First-principles data

Compound; Space group; Case; Method; Remark; ¹³C hyperfine tensor eigenvalue with the smallest absolute value [MHz]; A(¹³C) principal value (second largest in magnitude) [MHz]; ¹³C hyperfine tensor eigenvalue with the largest absolute value [MHz]; Core-polarization correction to the ¹³C Fermi-contact hyperfine coupling [MHz]
C; Fd-3m; Ge on C's site next to Mg on C's site, charge -1, spin 1/2, about Cs symmetry, nucleus: C with 4 C at 1.55 to 1.58 Å, 2.56 Å from the atom with the most spin, mean of 2 alike; hybrid DFT (HSE06); -; 17.4; 17.5; 21.7; -0.87
4H-SiC; P63mc; Ga on Si's site next to Mg on Si's site, 4H polytype, charge -1, spin 1, on the hexagonal site of Si and the quasi-cubic site of Si, about C1 symmetry, nucleus: C with 3 Si at 1.82 to 1.84 Å and 1 Mg at 2.10 Å, 3.33 Å from the atom with the most spin; hybrid DFT (HSE06); the ground state is unsure; 3.44; 4.54; 16.9; -5.21